Computed values

* substitutional defect As_Mo in an unsupported 2H-MoS2 sheet one monolayer thick: HSE (remark: not checked against measurements) formation energy when neutral (from solid As and bcc Mo) 6.15 eV
* CH occupying one Se site in an unsupported 1T-phase ZrSe2 monolayer: r2SCAN+rVV10 (remark: depends on the cell's size; a lower bound, as the guest's own compounds aren't counted; not checked against measurements) formation energy of the neutral defect under Zr-rich conditions, with C from graphite and H from H2 gas 0.79 eV, formation energy of the neutral defect under Se-rich conditions, with C from graphite and H from H2 gas 3.04 eV
* Cl adatom on a freestanding GaTe monolayer: rev-vdW-DF2 (remark: not checked against measurements) uncharged-defect formation energy (μ from Cl2 gas) -0.03 eV
* Mg adatom on free-standing monolayer 2H-MoSe2: HSE (remark: not checked against measurements) charge-neutral formation energy, hcp Mg reference 1.38 eV
* As_Se in free-standing monolayer 1T-SnSe2: r2SCAN+rVV10 (remark: a lower bound, as the guest's own compounds aren't counted; not checked against measurements) Sn-rich formation energy for charge state q = 0, with arsenic supplied from solid As 1.38 eV, Se-rich formation energy for charge state q = 0, with arsenic supplied from solid As 1.93 eV
* Ti on W's site in free-standing monolayer WS2 (2H) under 2% biaxial tension: rev-vdW-DF2 (remark: a lower bound, as the guest's own compounds aren't counted; not checked against measurements) formation energy of the neutral defect (W-rich, Ti from hcp Ti) -0.70 eV, formation energy of the neutral defect (S-rich, Ti from hcp Ti) -3.15 eV
* Au adatom on a freestanding WSi2N4 monolayer: rev-vdW-DF2 (remark: not checked against measurements) uncharged-defect formation energy (μ_Au from bulk fcc Au) 2.94 eV
* Hf_Mo + H adatom pair in a suspended 2H-MoTe2 monolayer: r2SCAN+rVV10 (remark: the same atoms are lower as another defect; not checked against measurements) formation energy when neutral (from hcp Hf, H2 gas and bcc Mo) -0.30 eV
* Au adatom on a freestanding BiOCl monolayer: r2SCAN+rVV10 (remark: depends on the cell's size; the same atoms are lower as another defect; not checked against measurements) uncharged-defect formation energy (μ_Au from bulk fcc Au) 2.99 eV
* adatom of Ni on free-standing puckered monolayer SnS: HSE (remark: the same atoms are lower as another defect; a hybrid suits the metal reservoir poorly; not checked against measurements) uncharged-defect formation energy (μ_Ni from bulk fcc Ni) 1.06 eV
* Nb on N's site in free-standing monolayer h-BN: r2SCAN+rVV10 (remark: the same atoms are lower as another defect; depends on the cell's size; a lower bound, as the guest's own compounds aren't counted; not checked against measurements) neutral defect formation energy (B-rich, Nb from bcc Nb) 8.20 eV, neutral defect formation energy (N-rich, Nb from bcc Nb) 10.89 eV
* F on the S sublattice in 2D Janus MoSSe (2H, free-standing monolayer): r2SCAN+rVV10 (remark: not checked against measurements) zero-charge formation energy from gaseous F2 and α-S -0.52 eV
* adjacent Nb_W–O_Se complex in free-standing monolayer 2H-WSe2: rev-vdW-DF2 (remark: a carrier spreads over the cell; not checked against measurements) formation energy when neutral (from bcc Nb, O2 gas, bcc W and solid Se) -2.80 eV
* platinum atom replacing selenium in a free-standing InSe monolayer: r2SCAN+rVV10 (remark: a lower bound, as the guest's own compounds aren't counted; not checked against measurements) neutral dopant formation energy in In-rich conditions with fcc Pt as the dopant reference 1.24 eV, neutral dopant formation energy in Se-rich conditions with fcc Pt as the dopant reference 2.44 eV
* a vacancy of Pt beside an adatom of H in free-standing monolayer 1T-PtSe2: r2SCAN+rVV10 (remark: depends on the cell's size; the same atoms are lower as another defect; a lower bound, as the guest's own compounds aren't counted; not checked against measurements) formation energy in charge state 0, Pt-rich conditions, with H in equilibrium with H2 gas 3.23 eV, formation energy in charge state 0, Se-rich conditions, with H in equilibrium with H2 gas 2.16 eV
* Si adatom on a freestanding MoSi2N4 monolayer: rev-vdW-DF2 (remark: not checked against measurements) formation energy when neutral (from diamond-structure Si) 3.82 eV
* selenium substituting for sulfur in a free-standing black-phosphorus-like puckered GeS monolayer: rev-vdW-DF2 (remark: a lower bound, as the guest's own compounds aren't counted; not checked against measurements) Ge-rich formation energy for charge state q = 0, with selenium supplied from solid Se -0.26 eV, S-rich formation energy for charge state q = 0, with selenium supplied from solid Se 0.21 eV